compound & space group & functional & remark & mean altermagnetic splitting in HSE06 [eV] \\
\hline
TlFeO3 & Pnma & HSE06 & - & 0.0263 \\
TbFeO3 & Pnma & HSE06 & - & 0.015 \\
Ni2Mo3O8 & P63mc & a test of r²SCAN+U's magnetic order (no splitting calculated) & not an altermagnet & 0.000 \\
Bi14CrO24 & P1 & a test of r²SCAN's magnetic order (no splitting calculated) & not an altermagnet & 0.000 \\